DFT (r2SCAN) run on Ag2Cu3Tm (space group No. 160) finished: enthalpy of formation = -0.2 eV atom⁻¹
r2SCAN+U+rVV10 run on Co2FFeO3 (space group No. 12) finished: enthalpy of formation = -1.6 eV atom⁻¹
DFT (r2SCAN) run on Li2SiF6 (lithium hexafluorosilicate) (space group No. 150) finished: enthalpy of formation = -3.4 eV atom⁻¹ [lab value: formation enthalpy -2880 kJ/mol (298.15 K)]
r2SCAN+U run on Cs2MnO4 (cesium manganate) (space group No. 2) finished: enthalpy of formation = -1.7 eV atom⁻¹
DFT (r2SCAN) run on FeHf (space group No. 221) finished: enthalpy of formation = -0.1 eV atom⁻¹
DFT (PBE) run on BiCd4O(BO3)3 (space group Cm) finished: enthalpy of formation = -1.7 eV atom⁻¹
r2SCAN+rVV10 run on AcBr5Cs2 (space group No. 11) finished: enthalpy of formation = -2.2 eV atom⁻¹
r2SCAN+U+rVV10 run on CrHO4V (space group No. 6) finished: enthalpy of formation = -2.1 eV atom⁻¹
r2SCAN+U run on Ba2CrNiO6 (space group No. 225) finished: enthalpy of formation = -2.2 eV atom⁻¹
r2SCAN+rVV10 run on CuFeO4Si (space group No. 82) finished: enthalpy of formation = -1.9 eV atom⁻¹
DFT (r2SCAN) run on CsO9W3 (space group No. 191) finished: enthalpy of formation = -2.4 eV atom⁻¹
r2SCAN+rVV10 run on Cl6CsNaSr2 (space group No. 31) finished: enthalpy of formation = -2.6 eV atom⁻¹